[v2-sregTM] orthorhombic Ti6O (Cmmm, No. 65), (010) facet, 4.1 Å thick film: density of states within about 0.2 eV of the Fermi level = 1.588 states/eV per atom
[LDA] tetragonal Ni8Te (I4/mmm, No. 139), (001) facet, 7.2 Å thick film: density of states within about 0.2 eV of the Fermi level = 1.625 states/eV per atom, spin polarisation near the Fermi level = -57.55 %, largest spin moment on one atom = 0.437 μB
[HSE06] tetragonal V7Si (I4/mmm, No. 139), (100) facet, 10.5 Å thick film: density of states within about 0.2 eV of the Fermi level = 0.781 states/eV per atom
[PBEsol] D019 TiCo3 (P63/mmc) (remark: doubtful): density of states within about 0.2 eV of the Fermi level = 1.378 states/eV per atom, spin polarisation near the Fermi level = -55.50 %
[vdW-DF-C09] orthorhombic BaMg5Pt2 (Immm, No. 71): density of states within about 0.2 eV of the Fermi level = 0.527 states/eV per atom
[mBEEF] VB2, film with its surfaces parallel to the (10-11) planes, thickness of about 8 Å, with substitution of the outermost V by Hf: density of states within about 0.2 eV of the Fermi level = 0.312 states/eV per atom
[HSE06] Au2Ag7Ga2 (C2/m), (110) surface, 9.3 Å film: density of states within about 0.2 eV of the Fermi level = 0.282 states/eV per atom
[HSE06] ZrAgAl (Cmcm), (010) surface, 8.0 Å film: density of states within about 0.2 eV of the Fermi level = 0.389 states/eV per atom
[rev-vdW-DF2] hexagonal Sc3Ru2IrAl3 (P-62m, No. 189), (10-10) facet, 5.9 Å thick film: density of states within about 0.2 eV of the Fermi level = 0.563 states/eV per atom
[WC] tetragonal RhAl8 (I4/mmm, No. 139), (100) facet, 8.4 Å thick film: density of states within about 0.2 eV of the Fermi level = 0.396 states/eV per atom
[optB88-vdW] rhombohedral Mo3Co3Al2 (R32, No. 155), (10-10) facet, 6.0 Å thick film: density of states within about 0.2 eV of the Fermi level = 1.173 states/eV per atom
[PBEsol] trigonal ordered Ba0.5Sr0.5ZnSi0.5Sn0.5 (P3m1, No. 156), (11-20) facet, 6.7 Å thick film: density of states within about 0.2 eV of the Fermi level = 0.577 states/eV per atom
[r²SCAN] Heusler TiPd2Al (Fm-3m, No. 225), (110) facet, 6.6 Å thick film (remark: doubtful): density of states within about 0.2 eV of the Fermi level = 0.550 states/eV per atom
[MVS] tetragonal ZrCu2Si2 (I4/mmm, No. 139): density of states within about 0.2 eV of the Fermi level = 0.211 states/eV per atom
[PBEsol] hexagonal CaPtP (P63/mmc, No. 194), (11-20) facet, 4.0 Å thick film: density of states within about 0.2 eV of the Fermi level = 0.800 states/eV per atom
[optPBE-vdW] rhombohedral MgYPd4Sn2 (R-3m, No. 166), (10-10) facet, 5.3 Å thick film: density of states within about 0.2 eV of the Fermi level = 0.483 states/eV per atom
[PBEsol+SOC] tetragonal U2N2Te (I4/mmm, No. 139), (101) facet, 11.0 Å thick film: density of states within about 0.2 eV of the Fermi level = 1.675 states/eV per atom, largest spin moment on one atom = 1.621 μB, largest orbital moment on one atom, in size = 2.580 μB
[PBEsol] tetragonal LaMnSi (P4/nmm, No. 129), (100) facet, 8.0 Å thick film: density of states within about 0.2 eV of the Fermi level = 0.969 states/eV per atom, spin polarisation near the Fermi level = 4.54 %, largest spin moment on one atom = 1.289 μB
[r²SCAN] cubic Nb2MoCo (Fm-3m, No. 225): density of states within about 0.2 eV of the Fermi level = 0.629 states/eV per atom, mean Fermi velocity = 3.989 10⁵ m/s, spin polarisation near the Fermi level = 49.90 %, shear modulus (Hill average) = 84.90 GPa, Young's modulus (Hill average) = 223.1 GPa, elastic constant C11 = 319.1 GPa
[TM] monoclinic Ba6PN2 (C2/m, No. 12), (010) facet, 6.2 Å thick film: density of states within about 0.2 eV of the Fermi level = 0.556 states/eV per atom
[PBEsol] Ir2NiO6 (P42/mnm), (001) surface, 13.9 Å film: density of states within about 0.2 eV of the Fermi level = 0.602 states/eV per atom, spin polarisation near the Fermi level = -5.87 %, largest spin moment on one atom = 1.207 μB
[HSE06] orthorhombic Mg2NiGa3 (Cmcm, No. 63), (010) facet, 12.7 Å thick film: density of states within about 0.2 eV of the Fermi level = 0.328 states/eV per atom
[PBEsol] hexagonal La3Pt2NiSn3 (P-62m, No. 189), (10-10) facet, 13.1 Å thick film: density of states within about 0.2 eV of the Fermi level = 0.518 states/eV per atom
[r²SCAN] tetragonal MnFe2Pt (I4/mmm, No. 139), (100) facet, 5.4 Å thick film (remark: not the ground state): density of states within about 0.2 eV of the Fermi level = 0.806 states/eV per atom, spin polarisation near the Fermi level = -55.60 %, largest spin moment on one atom = 4.091 μB